TaWCN (space group Pmm2) / DFT (PBEsol) / atomic volume 10 Å^3/atom
Au2InSn (space group R3m) / HSE03 (remark: doubtful) / avg. Fermi velocity v_F 11.37 10⁵ m/s
Sr2TaNO3 (space group Cmcm) / r²SCAN+rVV10 / ΔH_f -2.9 eV/atom
Mg2Hg2Se3Te (space group R3m), +2% biaxial strain in the (11-20) plane / DFT (PBEsol) / energy difference ΔE with respect to the unstrained lattice 4.908 meV atom⁻¹ / mean in-plane normal stress in the tension-positive convention 1.366 GPa
In4N3P (space group P-43m) / DFT (PBEsol) / lowest ω_opt(Γ) (< 0 if imaginary) 92.67 cm⁻¹ / average κ_L at 300 K 30.55 W/(m·K) / lattice thermal conductivity (κ_xx + κ_yy + κ_zz)/3 at 300 K with one isotope per element 30.65 W/(m·K)
Zn2InSb2 (space group P-3m1) / DFT (r2SCAN) / ρλ along the c-axis 24.27 10⁻¹⁶ Ω m²
F (fluorine) (space group Fmmm), at 2 GPa / rVV10 / atomic volume 12 Å^3/atom
Nb2PtNi (space group P4/mmm) / r²SCAN-L / atomic volume 15 Å^3/atom